DFT results

formula & symmetry & system & theory & remark & result \\
\hline
a shorted capacitor of polar (Pca21) Hf0.5Zr0.5O2 (001) between VO2-ended SrVO3(001) electrodes & - & 8 cation planes thick, ordered alloy, cubic perovskite SrVO3 strained to fit the film, abrupt single-domain model, polarization counted from cubic fluorite & r2SCAN+rVV10 & not checked against measurements; the electrode is strained by up to 6.8%; an electrode reconstructed; sensitive to spin & out-of-plane electric field E$_{film}$ (negative if opposed to the polarization P) 0.3 MV/cm \\
a free-standing (011) film of 8 cation layers cut from monoclinic (P21/c) HfO2 & - & with 4 H2O taken up on each face per 37 Å² cell & one-shot HSE06 on r2SCAN+rVV10 orbitals and geometries & the same calculation in r2SCAN+rVV10 missed its lab check & surface energy σ (mean of both faces, relative to the crystal and free H2O at 0 K) -0.39 J/m²; average adsorption energy E$_{ads}$ per H$_{2}$O molecule, referenced to the clean slab (negative if favourable) -1.165 eV \\
α-quartz silica & P3$_{2}$21, no. 154 & $\mathrm{F_{O}}$ center, ground-state configuration in each charge state & r2SCAN & not checked against measurements & P$_{min}$ (q = +1, E$_{F}$ at VBM), lowest principal value of the elastic dipole tensor P$_{ij}$ (P > 0 for expansion) -2.4 eV; median eigenvalue of P$_{ij}$ for q = +1 and E$_{F}$ = E$_{v}$ (positive = lattice expansion) -0.3 eV; maximum principal elastic dipole, charge +1, E$_{F}$ − E$_{VBM}$ = 0 (positive for expansion) 0.9 eV \\
SiN(C(CH3)(NCH3))(CH3) adsorbed on Ru(10-11) & - & - & optB88-vdW//rev-vdW-DF2 & the same calculation in rev-vdW-DF2 missed its lab check; some starts fell apart, so it may be short-lived & ΔE$_{form}$ (ref. CH$_{4}$(g), NH$_{3}$(g), SiH$_{4}$(g), H$_{2}$(g)) 0.46 eV \\
amorphous InGaZnO$_{4}$ & - & In atom (bonded to 5 O; 3.55 Å from the defect) at an O vacancy holding one H (charge -1; as H on metal; the missing O was bonded to 2 In, 1 Ga and 1 Zn; nearest metals In at 2.1 Å, Ga at 2.1 Å, Zn at 2.2 Å, In at 2.3 Å and Zn at 3.3 Å) & LAK on r2SCAN geometries & such values missed their lab check, which had only other elements; a learned potential made the glass; it may ionize in a larger cell; metals trap two of the electrons, and in HSE06 such forms are almost never as stable as charge +1; the sign means little, as η is near 1 & quadrupole coupling constant C_Q of ¹¹⁵In 211 MHz \\
W at a Σ = 13 (510)[001] symmetric tilt GB in body-centred cubic Mo & - & X_Mo substitutional at the GB, distance to GB plane 3.5 Å, one X atom per 0.76 nm² & r2SCAN & this method missed its lab check & segregation energy relative to a substitutional site in bulk Mo (negative = favorable segregation) 0.04 eV \\
clean Cu(111) & - & reaction CoCp2 → Co(C5H5)* + C5H5* (CoCp2 = bis(cyclopentadienyl)cobalt) at a full inhibitor layer of butanethiol (bound by BuSH → C4H9S* + ½ H2; 6.1 per nm²), 1.48 nm² periodic slab model & rev-vdW-DF2//r2SCAN+rVV10 & not checked against measurements; a surface atom is drawn up, over an unknown barrier; from a constrained structure, not a true saddle & E$_{TS}$ relative to the separated reactants 2.99 eV; E$_{TS}$ − E$_{IS}$, with the adsorbed state as initial state (IS) 3.31 eV; ΔE$_{TS}$, inhibited minus uninhibited surface, each at its best site 2.24 eV \\
single gas-phase pair of neutral B and N atoms & - & zero of energy at infinitely separated atoms, lowest electronic state obtained & scalar-relativistic Hartree-Fock & not checked against measurements & interaction energy at a separation of 0.05 Å 7374.2 eV; interaction energy at a separation of 0.07 Å 4741.5 eV; interaction energy at a separation of 0.1 Å 2874.2 eV; interaction energy at a separation of 0.125 Å 2048.6 eV; interaction energy at a separation of 0.15 Å 1520.1 eV; interaction energy at a separation of 0.2 Å 899.9 eV \\
NaBa2O & Cmme & axes a < c < b & r2SCAN & without dispersion, so weakly bound layers or chains may lie too far apart & lattice constant a 6.590 angstrom; lattice parameter b 15.445 angstrom; c 7.146 angstrom \\
otherwise Cl-covered Si(001)-2×1 & - & reaction Si4H10(g) → Si2H5* + Si2H5* (dissociative adsorption) at the two atoms of one dimer (bare Si and bare Si), 2.36 nm² cell & rev-vdW-DF2//r2SCAN+rVV10 & r2SCAN+rVV10 missed its lab check on barriers; a lower path may exist & surface reaction barrier from the adsorbed reactant, E$_{act}$ 0.68 eV; E$_{TS}$ relative to separated reactants -0.16 eV; backward reaction barrier 2.32 eV; energetic span δE, max(E$_{j}$ − E$_{i}$) with state j after state i 0.68 eV \\
gaseous dimanganese decacarbonyl (Mn2(CO)10) & - & Mn atom (bonded to 5 C and Mn; one of 2 alike), single molecule in vacuum & PBEsol ΔSCF on r2SCAN+rVV10 geometries & its lab check passed, but lacked some of these elements; its calibration, in a metal, may not carry over; less sure for a transition metal in a compound & Mn 2p3/2 binding energy (referenced to the vacuum level, calibrated to one measured line) 646.97 eV \\
(0001)-oriented β-Si$_{3}$N$_{4}$ with surface concentrations of 6.0 × 10¹⁴ NH$_{2}$/cm² and 6.0 × 10¹⁴ NH/cm² & - & C atom (in C8H10O2Ru; bonded to O and Ru; one of 2 alike) of the adsorbed product of the step Ru(dmbd)(CO)3 → Ru(dmbd)(CO)2* + CO (dmbd = 2,3-dimethylbutadiene), surface coverage 0.67 nm⁻² & PBEsol ΔSCF on r2SCAN+rVV10 geometries & its lab check passed, but had no case like this; the product may have lower forms & binding energy E$_{b}$ of the carbon 1s level with respect to the vacuum level of the surface without adsorbates (calibrated to one measured line) 290.45 eV \\